DFT results

r2SCAN+rVV10 gives orthorhombic Sr2ZnBiSb (Cmc21) a formation energy per atom of -0.92 eV/atom.

r2SCAN + spin-orbit coupling predicts that tetragonal Ca4GeS5 (I4) has a valence-band spin-splitting energy of 0.00 meV and a spin-splitting energy ΔE (CB) of 0.00 meV.